First-principles data

HSE run on silicon, Fe(i)-H(i), charge 0, spin 3/2, about Cs symmetry, nucleus: Si with 4 Si at 2.36 to 2.39 Å and 1 Fe at 2.88 Å, 2.88 Å from the atom with the most spin, mean of 2 alike finished: Voronoi spin population of the atom = -0.002 electrons, site-projected net spin of s character (PAW sphere) = 0.003 electrons, Np↑ − Np↓ in the atom's PAW sphere = -0.001 electrons, atomic d spin population ρd (PAW sphere) = 0.002 electrons
HSE run on monoclinic hafnia (space group P2_1/c, no. 14), La(Hf)-V(O), charge -2, spin 1/2, on the O site with 3 Hf at a mean 2.08 Å, about C1 symmetry, nucleus: Hf with 7 O at 2.10 to 2.24 Å, 3.27 Å from the atom with the most spin finished: Voronoi spin population of the atom = 0.123 electrons, site-projected net spin of s character (PAW sphere) = 0.001 electrons, Np↑ − Np↓ in the atom's PAW sphere = 0.002 electrons, atomic d spin population ρd (PAW sphere) = 0.099 electrons
DD-PBE0 on HSE06 geometries run on β-silicon nitride, point defect Au(i), charge 0, spin 1/2, about C3h symmetry, nucleus: Si with 4 N at 1.73 to 1.77 Å, 2.7 Å from the atom with the most spin, mean of 3 alike finished: Voronoi spin population of the atom = 0.012 electrons
r2SCAN on HSE06 geometries run on 4H-silicon carbide (space group P6_3mc, no. 186), P(Si)-V(Si), 4H polytype, charge -1, spin 1, on the hexagonal site of Si and the quasi-cubic site of Si, about Cs symmetry, nucleus: Si with 4 C at 1.83 to 1.90 Å, 1.83 Å from the atom with the most spin, mean of 2 alike finished: Voronoi spin population of the atom = 0.003 electrons
PBEsol on HSE06 geometries run on zinc-blende Si0.5Ge0.5, point defect V(Ge), an ordered alloy, charge -2, spin 1, about D2d symmetry, nucleus: Si with 4 Ge at 2.40 to 2.41 Å, 4.19 Å from the atom with the most spin, mean of 8 alike (remark: a lower, rearranged state exists; the state is in doubt) finished: Voronoi spin population of the atom = 0.018 electrons
r2SCAN on HSE06 geometries run on α-quartz silica (space group P3_221, no. 154), F(O)-H(i), charge -1, spin 1/2, about C1 symmetry, nucleus: F with 1 Si at 1.68 Å, part of the defect, 2.79 Å from the atom with the most spin (remark: this charge is never the stable one) finished: Voronoi spin population of the atom = 0.041 electrons
DD-PBE0 on HSE06 geometries run on disilicon dinitride oxide (space group Cmc2_1, no. 36), point defect Cu(Si), charge -2, spin 1/2, about C1 symmetry, nucleus: Cu with 1 O at 1.85 Å and 3 N at 1.89 to 2.02 Å, part of the defect and with the most spin finished: Voronoi spin population of the atom = 0.795 electrons
PBEsol on HSE06 geometries run on indium phosphide, point defect O(P), charge 0, spin 1/2, about Td symmetry, nucleus: P with 4 In at 2.56 Å, 7.23 Å from the atom with the most spin, mean of 12 alike, the higher in isotropic coupling's size of 2 such finished: Voronoi spin population of the atom = 0.001 electrons
PBEsol on HSE06 geometries run on A-type lanthana, N(O)-V(La), charge +1, spin 1/2, on the O site with 4 La at a mean 2.39 Å, about C1 symmetry, nucleus: La with 7 O at 2.35 to 2.68 Å and 1 N at 3.24 Å, 3.24 Å from the atom with the most spin finished: Voronoi spin population of the atom = 0.009 electrons